Calculated properties

Formula & Space group & System & Theory & Remark & Result \\
\hline
bixbyite Y2O3(111) fluorinated to 3.1 bridge-bonded F atoms nm⁻² & - & Cl atom (bonded to 2 Y of the surface) of reacted SiMe3Cl (split into C3H9Si (on O) and Cl (on Y)), coverage 0.52 per nm² & PBEsol ΔSCF on r2SCAN+rVV10 geometries & not checked against measurements; other products may be lower & core-level shift (CLS) of Cl 2p3/2 with respect to Cl bound to Si in the free chlorotrimethylsilane molecule -2.33 eV \\
gas-phase NCO⁺ formation via e⁻ + Sc(NCO)3 → Sc(NCO)2 + NCO⁺ + 2e⁻ & - & - & CCSD(T)//ωB97X-D3(BJ) & not checked against measurements & minimum energy thermochemically required for the reaction at 0 K 17.11 eV \\
zinc-blende ZnSe & - & vacancy-vacancy pair (VZn–VSe), charge -2, atom: Se with 3 Zn at 2.38 to 2.39 Å, 2.3 Å from the defect & r2SCAN ΔSCF & such values missed their lab check, which had only other elements & binding-energy shift of the Se 3d photoemission peak from its position in the defect-free material -1.34 eV; initial-state term of ΔE_B(Se 3d) (defective minus perfect crystal) -1.37 eV; ΔE_B(Se 3d) due to final-state effects (vs. the pristine host) 0.03 eV \\
amorphous In-Zn oxide (In:Zn = 2:1) & - & O atom (neighbours In at 2.08 Å (which has 5 O), In at 2.12 Å (6 O), In at 2.18 Å (6 O)), defect-free, quenched sample 8, 1 eV broadening, energy scale calibrated to ZnO's measured peak & r2SCAN with a full core hole & such values missed their lab check; a learned potential made the glass & photon energy at which the O K-edge absorption cross section first reaches 0.25 Mb 531.27 eV; center of mass of the O K-edge XAS spectrum between 528 and 548 eV 538.15 eV; 1st peak energy in O K-XANES (of 2 peaks) 533.3 eV; E_peak (O K-edge XAS, 2nd of 2 peaks) 538.1 eV \\
amorphous indium gallium zinc oxide with an atomic ratio of In:Ga:Zn = 3:1:1 & - & O atom (bonded to 1 In and 2 Ga; 3.69 Å from the defect) at interstitial H (charge +1; as a hydroxyl; nearest metals In at 2.4 Å, Zn at 2.6 Å, In at 2.6 Å, In at 2.9 Å and Ga at 3.0 Å) & DFT-r2SCAN & such values missed their lab check; a learned potential made the glass; the sign means little, as η is near 1 & ¹⁷O quadrupolar coupling constant C_Q 4.81 MHz; η_Q 0.95 \\
bare, unpassivated (100) TiN & - & surface Ti atom (bonded to H and 5 N; 0.1 Å above the adsorbate-free surface's top heavy atom) beside the adsorbed product of the step SiH4 → SiH3* + H*, coverage 0.86 per nm² & r2SCAN ΔSCF on r2SCAN+rVV10 geometries & its lab check passed, but had no case like this; the program warned about the relaxation's electronic state; its calibration, in a metal, may not carry over; the product may have lower forms & E_B(Ti 2p3/2) (E_F = 0, calibrated to one experimental line) 455.01 eV \\
m-zirconium dioxide & - & Ta-Ca pair (TaZr–CaZr), charge -2, spin 1/2, about C1 symmetry, nucleus: Zr with 7 O at 2.07 to 2.27 Å, 3.46 Å from the atom with the most spin & DD-PBE0 on HSE06 geometries & - & integrated spin magnetization in the atom's Voronoi volume 0.016 electrons \\
Ge dangling bond (backed by two Ge and one Si) with added NH2 near the interface of SiO2 on relaxed Si0.25Ge0.75(001) & - & 0.5 Å into the Si0.25Ge0.75 from interface 2 & DFT-HSE06 & one site in one model; the site was built around H, so may be tight; a lower structure may be missing; not checked against measurements & binding energy (positive if bound) relative to a free NH2 radical, charge 0 before and after 2.92 eV; binding energy of NH2 (positive for bound) referenced to the free NH2 radical, E_F at the valence-band maximum of Si0.25Ge0.75 2.92 eV; NH2-radical binding energy, positive if bound, Fermi level at the gap center of Si0.25Ge0.75 2.52 eV; E_b(NH2) relative to the isolated NH2 radical, E_b > 0 if bound, E_F = E_C of Si0.25Ge0.75 2.10 eV \\
the reaction SiHI2* → SiHI* + I* on Si-terminated Mo5Si3(110) & - & - & r2SCAN+rVV10//rev-vdW-DF2 & not checked against measurements & energy of reaction with all species adsorbed separately -0.57 eV \\
hexagonal La2O3 & P-3m1 & Cr on La's site, charge -2, spin 5/2, about C1 symmetry, nucleus: O with 5 La at 2.42 to 2.80 Å, 3.0 Å from the atom with the most spin & r2SCAN on HSE06 geometries & this charge is never the stable one; the ground state is unsure & ¹⁷O NQCC 0.76 MHz; integrated spin magnetization in the atom's Voronoi volume 0.062 electrons \\
AlN(0001), with three F for every four top Al atoms & - & surface F atom (bonded to Al, and to Al of the adsorbate; 0.1 Å below the adsorbate-free surface's top heavy atom) beside intact adsorbed AlMe3, coverage 1.00 per nm² & PBEsol ΔSCF on r2SCAN+rVV10 geometries & its lab check passed, but had no case like this; the slab has an unscreened polarization field; the slab's own field lowers the top's lines by roughly 0.55 eV against the substrate's; a bond of the surface opens & binding energy E_b of the fluorine 1s level with respect to the vacuum level of the surface without adsorbates (calibrated to one measured line) 693.20 eV \\
tetragonal (P42/nmc) HfO2 with Ca on 6.25% of the cation sites and compensating vacancies on 3.12% of the O sites & - & clamped to the polar phase's (001) plane at 0% biaxial strain, in its own lowest orientation, one quasi-random Hf30Ca2O62 cell & DFT-PBEsol & the same calculation in r2SCAN+rVV10 missed its lab check; the tetragonal cell is distorted, and is tetragonal only on average & total energy relative to the ferroelectric orthorhombic (Pca2_1) film 1.7 meV per formula unit \\
HfZrO4 (HZO) & Pc & Ta-Mg pair (TaHf–MgHf), polar orthorhombic phase, Hf and Zr in alternate (001) planes, charge -1, atom: Mg with 7 O at 2.05 to 2.49 Å, part of the defect & DFT-r2SCAN & - & ground-state partial charge on magnesium from Bader analysis 1.71 e \\
zirconium at the coherent interface between copper (111) and bilayer hexagonal BN & - & one solute atom per 0.66 nm², matched at 1:1 surface cells, rotated by 0°, BN strained by 0.7% and 0.7% & r2SCAN+rVV10 & not checked against measurements; an idealized interface, with no sites tried inside the BN & segregation energy at the most stable site, relative to a substitutional site in bulk Cu (negative = favorable segregation) -0.59 eV \\
zinc-blende gallium(III) phosphide & F-43m & S-N pair (SP–NP), charge +1, Cs symmetry, local vibrational mode: the highest of 3 & PBEsol at r2SCAN's lattice & - & harmonic wavenumber for a supercell of 64 lattice sites with single-k-point sampling 491 cm-1 \\
bare GaAs(110) & - & surface As atom (bonded to 3 Ga, and to Zr of the adsorbate; 0.2 Å below the adsorbate-free surface's top heavy atom) beside intact adsorbed Zr(NMe2)4, coverage 0.74 per nm² & HSE06 ΔSCF on r2SCAN+rVV10 geometries & its lab check passed, but had no case like this & As 3d5/2 CLS relative to the substrate component -0.39 eV \\